Simulation summary

With r2SCAN+rVV10, we obtain for rhombohedral BaSrCuGa (#160) a reflectance (450 nm) of 56 %, a reflectance (550 nm) of 65 %, a reflectance (633 nm) of 64 % and a reflectance (650 nm) of 65 %.
With DFT-r2SCAN, we obtain for orthorhombic WRh<sub>2</sub>Cu (#59) a reflectance (450 nm) of 60 %, a reflectance (550 nm) of 58 %, a reflectance (633 nm) of 60 % and a reflectance (650 nm) of 59 %.
Calculations on Sr2PdZnGa2 (Ibam) with DFT-r2SCAN yield a reflectance (450 nm) of 53 %, a reflectance (550 nm) of 59 %, a reflectance (633 nm) of 59 % and a reflectance (650 nm) of 59 %.
Calculations on tetragonal BaMg<sub>4</sub>Ge<sub>2</sub> (#136) with DFT-r2SCAN yield a reflectance (450 nm) of 54 %, a reflectance (550 nm) of 58 %, a reflectance (633 nm) of 54 % and a reflectance (650 nm) of 55 %.
With DFT-r2SCAN, we obtain for La3Ni4 (Immm) a reflectance (450 nm) of 56 %, a reflectance (550 nm) of 60 %, a reflectance (633 nm) of 61 % and a reflectance (650 nm) of 62 %.
Calculations on NiRhBi2 (P-3m1) with DFT-r2SCAN yield a reflectance (450 nm) of 51 %, a reflectance (550 nm) of 49 %, a reflectance (633 nm) of 59 % and a reflectance (650 nm) of 60 %.
With DFT-r2SCAN, we obtain for tetragonal CaCu<sub>6</sub>Ga<sub>2</sub> (#123) a reflectance (450 nm) of 61 %, a reflectance (550 nm) of 70 %, a reflectance (633 nm) of 73 % and a reflectance (650 nm) of 74 %.
Calculations on cubic Sc<sub>4</sub>NiAl<sub>12</sub> (#229) with DFT-r2SCAN yield a reflectance (450 nm) of 56 %, a reflectance (550 nm) of 60 %, a reflectance (633 nm) of 60 % and a reflectance (650 nm) of 60 %.
With DFT-r2SCAN, we obtain for β-Nb<sub>2</sub>N a reflectance (450 nm) of 53 %, a reflectance (550 nm) of 54 %, a reflectance (633 nm) of 56 % and a reflectance (650 nm) of 56 %.
With DFT-r2SCAN, we obtain for tetragonal Ti<sub>3</sub>Rh<sub>2</sub>Cu (#123) a reflectance (450 nm) of 43 %, a reflectance (550 nm) of 40 %, a reflectance (633 nm) of 51 % and a reflectance (650 nm) of 53 %.
With r2SCAN+rVV10, we obtain for orthorhombic Y<sub>4</sub>CuTe<sub>3</sub> (#65) a reflectance (450 nm) of 30 %, a reflectance (550 nm) of 24 %, a reflectance (633 nm) of 28 % and a reflectance (650 nm) of 30 %.
With DFT-r2SCAN, we obtain for orthorhombic NiCuGa<sub>2</sub> (#62) a reflectance (450 nm) of 52 %, a reflectance (550 nm) of 59 %, a reflectance (633 nm) of 56 % and a reflectance (650 nm) of 55 %.
With DFT-r2SCAN, we obtain for tetragonal TaNb<sub>14</sub>Zn (#123) a reflectance (450 nm) of 53 %, a reflectance (550 nm) of 64 %, a reflectance (633 nm) of 69 % and a reflectance (650 nm) of 70 %.
Calculations on orthorhombic SrLa<sub>2</sub>Rh<sub>4</sub>As<sub>4</sub> (#47) with DFT-r2SCAN yield a reflectance (450 nm) of 44 %, a reflectance (550 nm) of 47 %, a reflectance (633 nm) of 48 % and a reflectance (650 nm) of 48 %.
With r2SCAN+rVV10, we obtain for SrCuSb (I41md) a reflectance (450 nm) of 38 %, a reflectance (550 nm) of 44 %, a reflectance (633 nm) of 48 % and a reflectance (650 nm) of 49 %.
Calculations on CaMnRuO6 (P312) with r2SCAN+U yield a reflectance (450 nm) of 24 %, a reflectance (550 nm) of 30 %, a reflectance (633 nm) of 31 % and a reflectance (650 nm) of 30 %.